Crystal; Symmetry; Case; Theory; Remark; Result
orthorhombic Co2LaLuSi2; Imma; +2.4% uniaxial strain along [100]; GGA-PBEsol; -; "density of states within about 0.4 eV of the Fermi level 0.795 states/eV per atom; energy relative to the unstrained cell 3.238 meV/atom; uniaxial stress, positive in tension 2.184 GPa"
monoclinic AlGa3P2Sb2; C2; -; PET-OMAD-S (machine-learned potential); -; volume 24 Å³/atom
trigonal Lu2O2Te; P-3m1; +0.5% biaxial strain in the (10-10) plane; PET-OMat-S (machine-learned potential); -; "energy relative to the unstrained cell 0.657 meV/atom; mean in-plane stress, positive in tension 1.106 GPa"
defect chalcopyrite magnesium gallium selenide; -; -; r²SCAN; -; "hole mass (harmonic mean over directions) 0.942 m_e; shear modulus (Hill average) 21.15 GPa; Young's modulus (Hill average) 53.51 GPa; elastic constant C11 55.22 GPa; elastic constant C12 23.80 GPa; elastic constant C13 32.37 GPa"
NbNi6Ge; P-6m2; -; r2SCAN+rVV10; doubtful: it includes the strain energy of another functional's geometry; formation energy -0.2 eV/atom
rhombohedral GeOTi2; R3m; -; GGA-PBEsol; -; "density of states within about 0.2 eV of the Fermi level 0.629 states/eV per atom; mean Fermi velocity 2.643 10⁵ m/s"
tetragonal GeMgS4Zn; I-4; +2.4% uniaxial strain along [110]; GGA-PBEsol; -; static dielectric constant 9
monoclinic Na3O6ScY2; C2/m; -; MACE-MPA-0 (machine-learned potential); -; "shear modulus (Hill average) 55.16 GPa; Young's modulus (Hill average) 137.1 GPa; Poisson's ratio (Hill average) 0.242; longitudinal speed of sound in a polycrystal 6.408 km/s; transverse speed of sound in a polycrystal 3.737 km/s; elastic Debye temperature 517.2 K"